Simulation summary

tetragonal Pt2Si (biaxial ε_∥ = +1.6%, (110) plane) was studied in PET-MAD-S 1.6 (machine-learned potential) (remark: doubtful; without LO-TO splitting), where its highest phonon wavenumber at q = 0 (without LO–TO splitting) equals 312 cm^-1.